DFT results

Calculations on cubic BaW4O12 (Im-3m) with r2SCAN yield a modulus of rigidity (G) of 142 GPa and a Young's modulus E of 356 GPa.

Calculations on Ti3ZnC2 MAX phase with r2SCAN yield a modulus of rigidity (G) of 102 GPa and a Young's modulus E of 250 GPa.

With r2SCAN, we obtain for monoclinic Li4Ca2MgGe2N6 (C2/m) a modulus of rigidity (G) of 82 GPa and a Young's modulus E of 194 GPa.

Calculations on hexagonal BaAl2O4 (P63) with r2SCAN yield a modulus of rigidity (G) of 42 GPa and a Young's modulus E of 109 GPa.

With r²SCAN+rVV10, we obtain for rhombohedral Ti4MoC4N (R-3m) a modulus of rigidity (G) of 211 GPa and a Young's modulus E of 511 GPa.

Calculations on rhombohedral CsPrS2 (R-3m) with r2SCAN yield a modulus of rigidity (G) of 24 GPa and a Young's modulus E of 60 GPa.

Calculations on trigonal Hf2S (P-3m1) with r2SCAN yield a modulus of rigidity (G) of 67 GPa and a Young's modulus E of 173 GPa.

With r2SCAN, we obtain for hexagonal Ni2Ge (P63/mmc) a modulus of rigidity (G) of 51 GPa and a Young's modulus E of 142 GPa.

With r²SCAN+rVV10, we obtain for Bi4GeTe7 (P-3m1) a modulus of rigidity (G) of 21 GPa and a Young's modulus E of 51 GPa.

With r2SCAN, we obtain for Pd5Ga2Ge (Pbam) a modulus of rigidity (G) of 36 GPa and a Young's modulus E of 100 GPa.

In experiments on NaNO3 (R-3c), the shear modulus is 12 GPa (nitratine, single crystal, 298 K, isotropic average). With r²SCAN+rVV10, we obtain for nitratine (NaNO3) a modulus of rigidity (G) of 17 GPa and a Young's modulus E of 44 GPa.

With r2SCAN, we obtain for monoclinic MnCr2S4 (C2/m) a modulus of rigidity (G) of 45 GPa and a Young's modulus E of 112 GPa.

Calculations on orthorhombic LuNiAl2 (Cmcm) with r2SCAN yield a modulus of rigidity (G) of 70 GPa and a Young's modulus E of 173 GPa.

With r²SCAN+U, we obtain for orthorhombic U3O7F (Amm2) a modulus of rigidity (G) of 68 GPa and a Young's modulus E of 181 GPa.

Calculations on trigonal CdSb2 (P-3m1) with r²SCAN+D4 yield a modulus of rigidity (G) of 20 GPa and a Young's modulus E of 54 GPa.

Calculations on orthorhombic Cs2Au4Cd5 (Fmmm) with r2SCAN yield a modulus of rigidity (G) of 9 GPa and a Young's modulus E of 26 GPa.

Calculations on monoclinic Pb8Ti8O23 (Pm) with r2SCAN yield a modulus of rigidity (G) of 38 GPa and a Young's modulus E of 94 GPa.

Calculations on monoclinic Ag2TeS3 (Cc) with r2SCAN yield a modulus of rigidity (G) of 12 GPa and a Young's modulus E of 31 GPa.

With r²SCAN+rVV10, we obtain for monoclinic Ba2Cu2ThSe5 (C2/m) a modulus of rigidity (G) of 28 GPa and a Young's modulus E of 70 GPa.

Calculations on hexagonal NaBC (P63/mmc) with r2SCAN yield a modulus of rigidity (G) of 119 GPa and a Young's modulus E of 280 GPa.

With r²SCAN+U, we obtain for rhombohedral Sr2CoTeO6 (R-3) a modulus of rigidity (G) of 41 GPa and a Young's modulus E of 111 GPa.

With r²SCAN+U, we obtain for tetragonal CaMg30VO32 (P4/mmm) a modulus of rigidity (G) of 130 GPa and a Young's modulus E of 308 GPa.

Calculations on monoclinic KLiZn3O4 (Cm) with r2SCAN yield a modulus of rigidity (G) of 40 GPa and a Young's modulus E of 104 GPa.

With r2SCAN, we obtain for trigonal BaGeTeO6 (P312) a modulus of rigidity (G) of 50 GPa and a Young's modulus E of 129 GPa.